DFT results

| crystal | symmetry | functional | result |
|---|---|---|---|
| KZnUN3 | P2_1/m, monoclinic | r²SCAN | EFG tensor eigenvalue Vzz for K -4.42 ×10²¹ V/m²; EFG asymmetry parameter η at the K site 0.03; absolute value of eQV_zz/h at the potassium nucleus 6.44 MHz; K NQR frequency ν_NQR (highest line) 3.22 MHz; EFG tensor eigenvalue Vzz for Zn -10.0 ×10²¹ V/m²; EFG asymmetry parameter η at the Zn site 0.47 |
| AuInGa2 | P2_1/m, monoclinic | r²SCAN | EFG tensor eigenvalue Vzz for In -11.1 ×10²¹ V/m²; EFG asymmetry parameter η at the In site 0.16; absolute value of eQV_zz/h at the indium nucleus 207 MHz; In NQR frequency ν_NQR (highest line) 34.4 MHz; EFG tensor eigenvalue Vzz for Ga 6.02 ×10²¹ V/m²; EFG asymmetry parameter η at the Ga site 0.39 |